{"compound": "tetragonal IrLaPH", "space_group": "P4/nmm, #129", "method": "r²SCAN", "unscreened plasma energy of the conduction electrons [eV]": 1.98, "unscreened plasma energy (minimum over polarisation directions) [eV]": 1.66, "lowest volume plasmon energy Ep [eV]": 15.92, "solar-weighted absorptance of an optically thick sample [%]": 54, "visible light transmission (VLT) through a 10 nm film [%]": 29, "hyperbolic spectral bandwidth Δ(ħω) [eV]": 0.00}
{"compound": "orthorhombic SnRh5B2", "space_group": "Immm, #71", "method": "r²SCAN", "unscreened plasma energy of the conduction electrons [eV]": 3.84, "unscreened plasma energy (minimum over polarisation directions) [eV]": 3.66, "lowest volume plasmon energy Ep [eV]": 21.49, "plasmonic FOM (−Re ε/Im ε) at 633 nm": 0.12, "solar-weighted absorptance of an optically thick sample [%]": 39, "visible light transmission (VLT) through a 10 nm film [%]": 23}
{"compound": "tetragonal SnIrNiLaP", "space_group": "P4/nmm, #129", "method": "r²SCAN", "unscreened plasma energy of the conduction electrons [eV]": 3.24, "unscreened plasma energy (minimum over polarisation directions) [eV]": 2.41, "lowest volume plasmon energy Ep [eV]": 16.13, "solar-weighted absorptance of an optically thick sample [%]": 48, "visible light transmission (VLT) through a 10 nm film [%]": 30, "hyperbolic spectral bandwidth Δ(ħω) [eV]": 0.00}
{"compound": "tetragonal RuMnScSi2", "space_group": "I-4m2, #119", "method": "r²SCAN", "unscreened plasma energy of the conduction electrons [eV]": 3.78, "unscreened plasma energy (minimum over polarisation directions) [eV]": 3.60, "lowest volume plasmon energy Ep [eV]": 17.73, "solar-weighted absorptance of an optically thick sample [%]": 46, "visible light transmission (VLT) through a 10 nm film [%]": 24, "hyperbolic spectral bandwidth Δ(ħω) [eV]": 0.00}
{"compound": "orthorhombic In6Ir6Ca", "space_group": "Immm, #71", "method": "r²SCAN", "unscreened plasma energy of the conduction electrons [eV]": 3.86, "unscreened plasma energy (minimum over polarisation directions) [eV]": 2.37, "lowest volume plasmon energy Ep [eV]": 13.81, "plasmonic FOM (−Re ε/Im ε) at 633 nm": 0.05, "solar-weighted absorptance of an optically thick sample [%]": 40, "visible light transmission (VLT) through a 10 nm film [%]": 28}
{"compound": "orthorhombic RhCa3Ge3", "space_group": "Cmcm, #63", "method": "r²SCAN", "unscreened plasma energy of the conduction electrons [eV]": 2.69, "unscreened plasma energy (minimum over polarisation directions) [eV]": 1.32, "lowest volume plasmon energy Ep [eV]": 14.60, "solar-weighted absorptance of an optically thick sample [%]": 52, "visible light transmission (VLT) through a 10 nm film [%]": 27, "hyperbolic spectral bandwidth Δ(ħω) [eV]": 0.21}
{"compound": "orthorhombic W2ZrB4", "space_group": "Immm, #71", "method": "r²SCAN", "unscreened plasma energy of the conduction electrons [eV]": 5.76, "unscreened plasma energy (minimum over polarisation directions) [eV]": 5.42, "lowest volume plasmon energy Ep [eV]": 23.71, "solar-weighted absorptance of an optically thick sample [%]": 37, "visible light transmission (VLT) through a 10 nm film [%]": 19, "hyperbolic spectral bandwidth Δ(ħω) [eV]": 0.00}
{"compound": "orthorhombic GaRhSr", "space_group": "Pnma, #62", "method": "r²SCAN", "unscreened plasma energy of the conduction electrons [eV]": 3.32, "unscreened plasma energy (minimum over polarisation directions) [eV]": 2.04, "lowest volume plasmon energy Ep [eV]": 11.09, "plasmonic FOM (−Re ε/Im ε) at 633 nm": 0.22, "solar-weighted absorptance of an optically thick sample [%]": 43, "visible light transmission (VLT) through a 10 nm film [%]": 30}
{"compound": "tetragonal ZnRhLaSi2", "space_group": "I-4m2, #119", "method": "r²SCAN", "unscreened plasma energy of the conduction electrons [eV]": 4.08, "unscreened plasma energy (minimum over polarisation directions) [eV]": 3.79, "lowest volume plasmon energy Ep [eV]": 15.20, "solar-weighted absorptance of an optically thick sample [%]": 47, "visible light transmission (VLT) through a 10 nm film [%]": 27, "hyperbolic spectral bandwidth Δ(ħω) [eV]": 0.00}
{"compound": "tetragonal AlMnNi2", "space_group": "I4/mmm, #139", "method": "r²SCAN", "unscreened plasma energy of the conduction electrons [eV]": 6.81, "unscreened plasma energy (minimum over polarisation directions) [eV]": 6.29, "lowest volume plasmon energy Ep [eV]": 16.37, "solar-weighted absorptance of an optically thick sample [%]": 40, "visible light transmission (VLT) through a 10 nm film [%]": 34, "hyperbolic spectral bandwidth Δ(ħω) [eV]": 0.00}
{"compound": "monoclinic SnPdK", "space_group": "C2/m, #12", "method": "r²SCAN", "unscreened plasma energy of the conduction electrons [eV]": 2.99, "unscreened plasma energy (minimum over polarisation directions) [eV]": 0.32, "lowest volume plasmon energy Ep [eV]": 8.39, "threshold photon energy ħω_ib for interband absorption [eV]": 0.31, "plasmonic FOM (−Re ε/Im ε) at 633 nm": 0.20, "solar-weighted absorptance of an optically thick sample [%]": 51}
{"compound": "tetragonal Ga3InCu2", "space_group": "P-4m2, #115", "method": "r²SCAN", "unscreened plasma energy of the conduction electrons [eV]": 8.48, "unscreened plasma energy (minimum over polarisation directions) [eV]": 8.35, "lowest volume plasmon energy Ep [eV]": 13.65, "plasmonic FOM (−Re ε/Im ε) at 633 nm": 0.15, "solar-weighted absorptance of an optically thick sample [%]": 21, "visible light transmission (VLT) through a 10 nm film [%]": 11}
{"compound": "Ag2Au8Ga", "space_group": "C2/m", "method": "r²SCAN", "unscreened plasma energy of the conduction electrons [eV]": 6.66, "unscreened plasma energy (minimum over polarisation directions) [eV]": 6.34, "plasmonic FOM (−Re ε/Im ε) at 633 nm": 2.3, "solar-weighted absorptance of an optically thick sample [%]": 22, "visible light transmission (VLT) through a 10 nm film [%]": 45, "hyperbolic spectral bandwidth Δ(ħω) [eV]": 0.00}
{"compound": "hexagonal SnGaSr", "space_group": "P-6m2, #187", "method": "r²SCAN", "unscreened plasma energy of the conduction electrons [eV]": 4.47, "unscreened plasma energy (minimum over polarisation directions) [eV]": 3.10, "lowest volume plasmon energy Ep [eV]": 11.99, "threshold photon energy ħω_ib for interband absorption [eV]": 0.54, "solar-weighted absorptance of an optically thick sample [%]": 52, "visible light transmission (VLT) through a 10 nm film [%]": 25}
{"compound": "monoclinic RhNiY4", "space_group": "C2/c, #15", "method": "r²SCAN", "unscreened plasma energy of the conduction electrons [eV]": 2.43, "unscreened plasma energy (minimum over polarisation directions) [eV]": 1.70, "lowest volume plasmon energy Ep [eV]": 11.91, "plasmonic FOM (−Re ε/Im ε) at 633 nm": 0.03, "solar-weighted absorptance of an optically thick sample [%]": 44, "visible light transmission (VLT) through a 10 nm film [%]": 32}
{"compound": "hexagonal GaRuZr", "space_group": "P-62m, #189", "method": "r²SCAN", "unscreened plasma energy of the conduction electrons [eV]": 2.29, "unscreened plasma energy (minimum over polarisation directions) [eV]": 1.74, "lowest volume plasmon energy Ep [eV]": 18.82, "solar-weighted absorptance of an optically thick sample [%]": 46, "visible light transmission (VLT) through a 10 nm film [%]": 20, "hyperbolic spectral bandwidth Δ(ħω) [eV]": 0.00}